compound, system, functional, remark, electric flux density D at mid-thickness of the film [μC/cm²]
a shorted capacitor of tetragonal (P4mm) PbZr0.5Ti0.5O3 (001) between TiN(001) electrodes, "16 cation planes thick, ending in (Zr,Ti)O2 below and PbO above, ordered alloy, rock-salt TiN strained to fit the film, abrupt single-domain model, polarized toward the top interface", r²SCAN+rVV10, not checked against measurements; the electrode is strained by up to 5.5%; sensitive to spin, 85.4